First-principles data

## Pb2Ag2SeTeF2 (P4mm)
GGA-PBEsol results
bulk modulus: 62 GPa